DFT results

| Compound | System | Theory | Remark | BE(Cl 2p3/2) relative to E_vac of the surface prior to adsorption (single-line experimental calibration) [eV] |
|---|---|---|---|---|
| bare monoclinic HfO2(001) | Cl atom (bonded to Hf, and to 2 Hf of the surface) of intact adsorbed HfCl4, coverage 0.95 per nm² | HSE06 ΔSCF on r2SCAN+rVV10 geometries | its lab check passed, but had no case like this; the surface is metastable, as it has a lower form; partly dissociated, with a bond stretched by over 18%; a bond of the surface opens | 205.04 |